Computed values

We ran transition-state theory with Eckart tunneling on PW6B95-D3(BJ)//ωB97X-D3(BJ) on the gas-phase reaction CH3CH2OH + Si(OH)3(Si(OH)3) → SiH(OH)3 + Si(OH)3(OCH2CH3) (second reactant: a molecular model of an oxygen vacancy, which is an Si-Si bond; surface modeled: silica) (remark: not checked against measurements) and found that its log10 rate constant (cm3 molecule-1 s-1, 100 °C, high-P limit) is -29.5, its log10 rate constant (cm3 molecule-1 s-1, 200 °C, high-P limit) is -26.7, its log10 rate constant (cm3 molecule-1 s-1, 300 °C, high-P limit) is -24.8 and its log10 rate constant (cm3 molecule-1 s-1, 400 °C, high-P limit) is -23.5.
When one Rh atom adsorbed on two epitaxial Rh monolayers constrained to the in-plane lattice of their Ir(111) substrate is calculated with transition-state theory on RPBE with PBEsol's prefactor (remark: not checked against measurements; functionals disagree on its spin; the added element's arrangement is assumed), the hopping rate per path in the easiest direction at 25 °C is 8.1e+08 s⁻¹, the hopping rate per path in the easiest direction at 100 °C is 4.2e+09 s⁻¹, the hopping rate per path in the easiest direction at 250 °C is 2.7e+10 s⁻¹ and the hopping rate per path in the easiest direction at 400 °C is 7.5e+10 s⁻¹.
When selenium incorporated on the oxygen sublattice in InGaZnO4 (P2/m, monoclinic) (ordered cation arrangement, O site bonded to 2 Ga and 2 Zn at 2.03 Å on average, net magnetization 0 μB (q = +2), 1 μB (q = +1)) is calculated with HISS (remark: one charge is never the lowest (negative U); one vibration describes it poorly; such values missed their lab check), the dimensionless Huang–Rhys coupling constant S for the defect relaxing in charge state +2 from its charge +1 geometry is 58, the effective mode energy in charge state +2, one-dimensional +2/+1 configuration coordinate is 36 meV and the effective mode energy in charge state +1, one-dimensional +2/+1 configuration coordinate is 21 meV.
We ran r²SCAN on an O atom (bonded to 2 In and 2 Zn; 2.55 Å from the defect) at an O vacancy holding one H (charge -1; as H on metal; the missing O was bonded to 3 In and 1 Zn; nearest metals Zn at 1.9 Å, In at 2.2 Å, In at 2.6 Å, In at 3.1 Å and Zn at 3.7 Å) in amorphous mixed oxide of indium, gallium and zinc in the atomic proportions 1:1:2 (remark: not checked against measurements; a learned potential made the glass; metals trap two of the electrons, and in HSE06 such forms are almost never as stable as charge +1; includes a lasting rearrangement of the glass; without the cell's charged background, about 0.2 eV higher per unit of positive charge; with the core hole its sign may differ) and found that its initial-state O 1s core-level shift (CLS) from the mean O binding energy in the defect-free film is 0.21 eV and its initial-state contribution to the O 1s binding energy shift, referenced to the same atom with no defect present is -0.04 eV.
We ran HISS on an O vacancy–Cl complex near the amorphous Al2O3/bixbyite In2O3(001) interface (1.2 Å into the a-Al2O3 from interface 1) (remark: one site in one model; shallow levels aren't counted) and found that its thermodynamically stable charge state for all Fermi levels in the gap of bixbyite In2O3 is 1 e.
When Mo(PF3)3* dissociation to Mo(PF3)2* + PF3* on Mo3Si(110)-Si is calculated with harmonic transition-state theory on rev-vdW-DF2 (remark: this method missed its lab check on barriers), the log10 of the forward rate coefficient in s⁻¹ at 200 °C is 0.7, the log10 of the forward rate coefficient in s⁻¹ at 300 °C is 3.1, the log10 of the forward rate coefficient in s⁻¹ at 400 °C is 4.7 and the lg(k_rev/s⁻¹) at 300 °C, site-normalised, unit coverages is 3.5.
When Mo on Ta's site in amorphous TaN (mean over sites) is calculated with PBEsol on r²SCAN geometries (remark: not checked against measurements; a learned potential made the glass; other atoms move most in some hops; some hops don't start from their lowest state; the electronic state varies in some hops; sites were chosen for an easy hop of the host's atom), the Em (hop into adjacent Ta vacancy) is 1.19 eV.
When antipolar orthorhombic (Pbca) Hf0.5Zr0.5O2 (clamped to the polar phase's (001) plane at -2% biaxial strain, in its own lowest orientation, one quasi-random Hf16Zr16O64 cell) is calculated with r²SCAN+rVV10 (remark: not checked against measurements), the energy above the polar Pca2_1 film is -46.9 meV per formula unit.
We ran B2GP-PLYP-D3(BJ)//ωB97X-D3(BJ) on the dissociation of IrFCl into IrF and Cl in the gas phase (remark: not checked against measurements; includes a large, rough spin-orbit shift) and found that its energy required to break the bond at T = 0 K is 4.06 eV.
When the band of the Ge-Cl stretch of Cl bonded to Ge (mixed with the motion of the slab's own bonds; 9 modes per cell) on Ge(111), with one Cl on each top Ge atom (1.2 nm² cell) is calculated with r²SCAN+rVV10, the harmonic vibrational frequency of the band's lowest mode is 401 1/cm and the highest harmonic frequency in the band is 435 1/cm.
When O vacancy close to the Ge(001)/Al2O3 interface (3.5 Å into the amorphous Al2O3 from interface 1, the upper (001) face of Ge against Al2O3, at a site bonded to 3 Al, Fermi level at the VBM of Ge, against O2 molecules) is calculated with HSE06 (remark: one site in one model; includes a wider rearrangement of the stack; not converged with the cell's size; a lower structure may be missing; not checked against measurements), the E^f (q = +2) is 3.38 eV.
We ran r²SCAN-D4//PBE0-D3(BJ) on the gas-phase reaction SnH3Cl → SnH2Cl + H and found that its bond dissociation enthalpy, ΔH_298 is 298.3 kJ/mol.